First-principles data

Task: estimate the optB88-vdW result for LuScCu₂O₂Se₂ (P4mm).
Answer: theoretical maximum gap around the Fermi energy 1.231 eV and theoretical energy gap between occupied and unoccupied states 1.231 eV

Task: estimate the HSE06 result for a (110)-oriented TaAuAg surface (P4/nmm) (d_slab = 4.0 Å).
Answer: theoretical electronic band gap 0.00 eV

Task: estimate the HSE06 result for Li₃VOF₅ (P1).
Answer: theoretical energy gap between occupied and unoccupied states 4.382 eV and maximum local spin moment 1.052 μB

Q: What does PBEsol give for the (11-20) surface of CsHSe (R3m) (8.4 Å film)?
A: The theoretical electronic band gap is 2.58 eV.

Task: estimate the HISS result for a (111)-oriented Mg₂Sc₆N surface (Fm-3m) (d_slab = 5.2 Å).
Answer: electron work function 3.75 eV

Q: What does MACE-MPA-0 (machine-learned potential) give for a (001)-oriented Ca₂Ni surface (Cmcm) (d_slab = 4.0 Å)?
A: The γ_surf is 0.56 J/m².

Q: What does r2SCAN give for Ta₂MoGa (P4/mmm)?
A: The V/N is 16.5 A^3/atom.

Q: What does PBEsol give for the (010) surface of Zr5In (Cmmm) (20.4 Å film)?
A: The theoretical electronic band gap is 0.00 eV.

Q: What does HSE06 give for a Sr atom occupying a Na lattice site (SrNa) in NaBC (P6₃/mmc) (x_Sr = 12.5%)?
A: The theoretical energy gap between occupied and unoccupied states is 0.000 eV.

Q: What does vdW-DF-C09 give for ordered Sc₀.₇₅Al₀.₂₅N (Pmmn) (remark: doubtful: it includes the strain energy of another functional's geometry)?
A: The heat of formation is -2.18 eV/atom.

Q: What does r2SCAN+SOC give for a (010)-oriented Au₂SnBi₂ surface (P2₁/m) (d_slab = 8.6 Å) (remark: doubtful)?
A: The DOS within ~0.2 eV of E_F is 0.369 states/eV per atom.

Task: estimate the r2SCAN result for a Ru atom occupying a Fe lattice site (Ru_Fe) in TaVFe₄ (F-43m) (on 1 of 16 sublattice sites) (remark: doubtful).
Answer: substitution energy E_sub -0.13 eV

Q: What does HSE06 give for a (001)-oriented LiO₂ surface (Pbca) (d_slab = 3.7 Å)?
A: The theoretical E_g (direct) is 2.479 eV.

Task: estimate the r2SCAN+SOC result for a (100)-oriented In₄SnTe₅ surface (I4/mmm) (d_slab = 8.8 Å).
Answer: electron work function 4.49 eV

Task: estimate the TM result for a Cu atom occupying a Pt lattice site (CuPt) (site 1 of 4) in Pt₉Zn₂Sn (P4/mmm) (on 1 of 18 sublattice sites).
Answer: DOS within ~0.4 eV of E_F 0.645 states/eV per atom

Task: estimate the LAK result for a neutral Ti antisite on the Mo site (Ti_Mo) (site 1 of 5) in Ti₂VMo₅N₄ (Pmm2) (supercell size: 24 atoms).
Answer: DOS within ~0.4 eV of E_F 0.500 states/eV per atom